DFT results

We ran RPBE on a rock-salt tantalum carbide(110) slab (Fm3̄m) (9.4 Å film) (remark: doubtful: it includes the strain energy of another functional's geometry) and found that its surface energy is 2.9 J/m2. As measured, TaC (phase not stated) has a mean surface energy of 1.29 J/m² (1373 K).
When the (110) surface of SnP (I4mm) (5.4 Å film) is calculated with LDA (remark: doubtful: it includes the strain energy of another functional's geometry), the surface energy is 0.6 J/m2.
We ran PET-OMat-S (machine-learned potential) on a wurtzite gallium phosphide(101̄0) slab (P6₃mc) (13.3 Å film) and found that its surface energy is 0.6 J/m2. When GaP (zinc-blende, F-43m) is measured, the surface energy is 1.9 J/m² ((110) face).
We ran r2SCAN on the (100) facet of alumina (Al₂O₃) (Pbcn) (14.2 Å film) (remark: doubtful: it includes the strain energy of another functional's geometry) and found that its surface energy is 1.5 J/m2. In experiments on Al2O3 (phase not stated), the mean surface energy is 0.905 J/m² (face).
We ran PET-OMAD-S (machine-learned potential) on the (11-20) surface of NaBiF4 (R-3m) (8.0 Å film) and found that its surface energy is 0.3 J/m2.
When a Sc₄InN₅(100) slab (C2/m) (9.2 Å film) is calculated with PET-OMAD-S (machine-learned potential), the surface energy is 3.2 J/m2.
When a B31 nickel monosilicide(001) slab (5.6 Å film) is calculated with PBE, the surface energy is 1.8 J/m2.
When an Al₂NP(112̄0) slab (P3m1) (3.5 Å film) is calculated with revPBE (remark: doubtful: it includes the strain energy of another functional's geometry), the surface energy is 0.2 J/m2.
We ran PBE on a monoclinic cobalt monogermanide(100) slab (17.4 Å film) and found that its surface energy is 1.7 J/m2.
We ran SCAN on the (001) facet of galena (lead sulfide) (Fm3̄m) (15.0 Å film) (remark: doubtful: it includes the strain energy of another functional's geometry) and found that its surface energy is 0.3 J/m2.
We ran MACE-MPA-0+D3(BJ) (machine-learned potential) on the (001) surface of Sc3Al2N5 (Immm) (7.6 Å film) and found that its surface energy is 3.2 J/m2.
We ran PBE on a NaGeN(112̄0) slab (P6₃mc) (6.2 Å film) and found that its surface energy is 0.8 J/m2.
When a Ga₂NAs(112̄0) slab (R3m) (3.6 Å film) is calculated with r2SCAN (remark: doubtful: it includes the strain energy of another functional's geometry), the surface energy is 0.2 J/m2.
We ran PET-MAD-S 1.6 (machine-learned potential) on a Pb₃S₂Se(010) slab (Immm) (6.0 Å film) and found that its surface energy is 0.1 J/m2.
When the (110) surface of MoReS2Te2 (Imm2) (5.1 Å film) is calculated with PBE, the surface energy is 0.4 J/m2.
When a B₂NAs(010) slab (Cm) (8.4 Å film) is calculated with PBE, the surface energy is -0.5 J/m2.